Calculated properties

monoclinic HfO2, lithium–zirconium complex (Li_i–Zr_Hf), net charge +1 e by DFT-r2SCAN (remark: such values missed their lab check) => initial-state O 1s core-level binding energy shift relative to the pristine crystal for an atom 4.8 Å from the defect center 0.29 eV, initial-state O 1s core-level binding energy shift relative to the pristine crystal for an atom 5.1 Å from the defect center 0.33 eV